First-principles data

compound; symmetry; system; experiment; functional; result
cubic V4CN3; No. 221; -; -; PET-OMat-S (machine-learned potential); "shear modulus (VRH average) 156.4 GPa; E_Hill 400.2 GPa; single-crystal elastic constant C11 586.3 GPa; single-crystal elastic constant C12 160.8 GPa; single-crystal elastic constant C44 127.1 GPa; VRH Poisson's ratio 0.280"
tetragonal BaPbZr2O6; No. 123; -; -; r2SCAN meta-GGA; formation energy -3.1 eV atom⁻¹
cubic KF; No. 225; at a pressure of 10 GPa; KF (rocksalt, Fm-3m) at ambient pressure: band gap = 10.7 eV; GW (G₀W₀@PBE); calculated lowest direct bandgap 10.89 eV
rhombohedral YInN2; No. 166; in the unit cell of ScInN2; -; DFT (PBE); calculated energy band gap 2.1 eV
CrNiSb; P-62m; -; -; DFT (PBEsol); formation energy 0.1 eV atom⁻¹
SiGe; P-6m2; -0.5% biaxial strain in the (10-10) plane; -; GFN1-xTB (tight binding); mean atomic volume 23 A^3/atom
orthorhombic SnSi2O6; No. 21; in the unit cell of GeSi2O6; -; HSE06@PBE; calculated lowest direct bandgap 5.232 eV
trigonal Ti2Te3; No. 163; +0.8% strain applied along the [0001] axis; -; r2SCAN meta-GGA; "cell length a 6.782 angstrom; c 12.78 angstrom; crystallographic density Dx 6.245 g/cc; mean nearest-neighbour distance 2.780 angstrom; shortest Ti nearest-neighbour distance 2.779 angstrom; maximum distance from Ti to its first-shell neighbors 3.066 angstrom"
Bi2Te2Se; -; atomically thin sheet, +1.5% equibiaxial in-plane strain; -; r2SCAN meta-GGA; conduction-band effective mass 0.10 m₀
rhombohedral Na2TaNbO6; No. 148; -; -; DFT-LDA; mean atomic volume 11 A^3/atom
orthorhombic Ti2Au3In3; No. 38; at a pressure of 3 GPa; -; DFT (PBEsol); N(E) within ~0.2 eV of EF 0.641 states/eV per atom
LiAlPI; R3m; -; -; DFT (PBEsol); formation energy -0.2 eV atom⁻¹